First-principles data

clean Si0.75Ge0.25(001)-2×1, reaction SiH3CH3(g) → SiH2CH3* + H* (dissociative adsorption) at the two atoms of one dimer (bare Si and bare Si), 2.41 nm² cell
functional: r2SCAN+rVV10
remark: this method missed its lab check on barriers; one random arrangement of the alloy
activation barrier from the adsorbed state: 0.42 eV
TS energy vs. separated reactants: -0.28 eV
reverse barrier: 2.02 eV
energetic span δE, max(Ej − Ei) with state j after state i: 0.42 eV

clean Ru(0001), reaction MoCp2H2 → C10H11Mo* + H* (by C-H scission; MoCp2H2 = bis(cyclopentadienyl)dihydridomolybdenum), supercell area 1.01 nm², p_gas = 10 Pa
functional: transition-state theory on optB88-vdW//r2SCAN+rVV10
remark: r2SCAN+rVV10 missed its lab check on sticking probabilities; assumes that the H is carried off; crowded by its periodic images; the adsorbed molecule has a nearly broken bond
log10(net TOF / s⁻¹) at 150 °C, without competing reactions: 3.3
log10(net TOF / s⁻¹) at 250 °C, without competing reactions: 4.1
log10(net TOF / s⁻¹) at 350 °C, without competing reactions: 4.1
log10(net TOF / s⁻¹) at 450 °C, without competing reactions: 4.1

gaseous AlF3(OH2)
functional: PBE0-D3(BJ)
minimum Al-F distance from the central atom to a ligand: 1.644 Å
maximum centre–ligand Al–F bond distance: 1.655 Å
R(Al-O), central atom-ligand: 1.935 Å
intrinsic atomic orbital charge on the central Al: 1.68 e
QTAIM charge on the central Al: 2.58 e

the fcc Rh(111) / 4 atomic planes of rock-salt TiC(001) / fcc Rh(111) junction, listed from the bottom up, matched at 15:10:15 surface cells, strained by up to 1.4%, each crystal's close-packed rows turned from the last one's by 4° then 4°, the two leads twinned
functional: LAK + Landauer transport
remark: the same calculation in r2SCAN missed its lab check on sharp joins of pure metals; an idealized interface
resistance-area product: 3.33 fΩ m²
average electron reflection coefficient: 88.2 %
Landauer G/A: 0.2650 ×10¹⁵ S/m²